CaFePN (space group P4/nmm), (100) surface, 7.3 Å film / DFT-PBEsol / work function Φ: 3.71 eV
Ag$_{5}$Al$_{3}$, slab cut parallel to the (100) plane, film thickness ca. 9 Å, Miller indices {103} in the underlying tetragonal lattice, Cu substitution at the outermost Ag positions / DFT-HSE06 / work function Φ: 4.34 eV
Ba$_{3}$Ag$_{2}$Sn$_{2}$ (space group C2/m, No. 12), (010) face, 7.4 Å thin film / r2SCAN+SOC / work function Φ: 2.88 eV
TaIrSi (space group Pnma), (001) surface, 14.5 Å film / TASK / work function Φ: 4.17 eV
Pd$_{5}$Ag, slab cut parallel to the (010) plane, t ≈ 12 Å, outermost Pd atoms replaced with Pt / DFT-r2SCAN / work function Φ: 5.84 eV
Y$_{2}$Ni$_{2}$Ga (space group Immm, No. 71), (100) face, 4.1 Å thin film / HSE12s / work function Φ: 3.29 eV
Rb$_{4}$IrO$_{4}$ (space group I4/m, No. 87), (100) face, 4.1 Å thin film / DFT (LDA) (remark: not the ground state) / work function Φ: 1.06 eV
ordered In$_{0.6}$Ga$_{0.4}$Te (space group I4/mmm, No. 139), (110) face, 6.1 Å thin film / DFT-HSE06 / work function Φ: 4.48 eV
Mg$_{5}$In (space group R32, No. 155), (10$\bar{1}$0) face, 6.3 Å thin film / WC / work function Φ: 3.04 eV
RuIrCuAl (space group P4mm, No. 99), (110) face, 8.1 Å thin film / DFT (LDA) / work function Φ: 4.93 eV
YAu$_{2}$ (space group I4/mmm, No. 139), (001) face, 4.5 Å thin film / HSEsol / work function Φ: 4.46 eV
MgAg$_{3}$Ga$_{3}$ (space group R$\bar{3}$m, No. 166), (10$\bar{1}$1) face, 12.6 Å thin film / DFT-HSE06 / work function Φ: 4.33 eV
NbPtGe (space group P$\bar{6}$m2, No. 187), (11$\bar{2}$0) face, 8.6 Å thin film / DFT-PBEsol / work function Φ: 4.80 eV
YScSe$_{2}$ (space group R3m, No. 160), (11$\bar{2}$0) face, 3.8 Å thin film / DFT (LDA) / work function Φ: 3.92 eV
vanadium tetraphosphide (VP$_{4}$), slab cut parallel to the (001) plane, t ≈ 8 Å, outermost P atoms replaced with Sb / BLYP (remark: doubtful: this method may have relaxed the cell to another structure than the given one) / work function Φ: 4.24 eV
HfTaNiSi$_{2}$ (space group C2/m, No. 12), (010) face, 7.6 Å thin film / r2SCAN+rVV10 / work function Φ: 4.53 eV
Ga2AsSb (space group P21), (100) surface, 11.4 Å film / r2SCAN+D3(BJ) / work function Φ: 4.50 eV
CaPtCuGa2 (space group I-4m2), (100) surface, 8.2 Å film / DFT-PBEsol / work function Φ: 3.71 eV
Sc2Al3Ge2, (100) film, about 10 Å thick (on the ordered crystal's own axes), with Ga for the outermost Al / DFT-PBEsol / work function Φ: 4.07 eV
BaInGe (space group P3m1, No. 156), (11$\bar{2}$0) face, 9.1 Å thin film / mBEEF / work function Φ: 3.59 eV
ScHfRhCo (space group F$\bar{4}$3m, No. 216), (110) face, 11.2 Å thin film / HISS / work function Φ: 4.18 eV
Ba3Ag2Zn4 (space group C2/m), (110) surface, 8.6 Å film / BEEF-vdW / work function Φ: 3.00 eV
LaPd2Sb2 (space group P4/nmm), (100) surface, 9.3 Å film / DFT-r2SCAN / work function Φ: 4.20 eV
TaMo3S4Se4 (space group Pm), sheet, 2 layers / DFT (LDA) (remark: doubtful) / work function Φ: 5.68 eV